Simulation summary

At the PET-MAD-S 1.6+D3(BJ) (machine-learned potential) level, ordered In₀.₄Al₀.₆N [R3m] ((0001) plane strained biaxially by -1%) shows a volume per atom of 12.1 Å3/atom.